Calculated properties

We ran PBEsol ΔSCF on r2SCAN+rVV10 geometries on a surface Zn atom (bonded to F and 2 O, and to Cl of the adsorbate; 1.0 Å below the adsorbate-free surface's top heavy atom) beside reacted BCl3 (split into BCl2 (on O) and Cl (on Zn)) on wurtzite ZnO(10-10) bearing 11.9 F per nm² after fluorination (coverage 0.75 × 10¹⁴ cm⁻²) (remark: its lab check passed, but had no case like this; the surface is metastable, as it has a lower form; other products may be lower) and found that its Zn 2p3/2 chemical shift referenced to the substrate's own Zn 2p3/2 line is 0.81 eV. When a surface Zn atom (bonded to 4 O; 2.6 Å below the adsorbate-free surface's top heavy atom) beside the adsorbed product of the step O-H* + O-ZrCl3* → (O)2ZrCl2* + HCl (earlier: ZrCl4 binds at O-H and loses Cl as HCl) on amorphous InGaZnO4 with 6.9 OH groups/nm² (coverage 0.86 × 10¹⁴ cm⁻²) is calculated with PBEsol ΔSCF on r2SCAN+rVV10 geometries (remark: its lab check passed, but had no case like this; one small patch, and a learned potential made the glass; the surface is metastable, as it has a lower form; the product may have lower forms), the Zn 2p3/2 chemical shift referenced to the substrate's own Zn 2p3/2 line is 0.19 eV.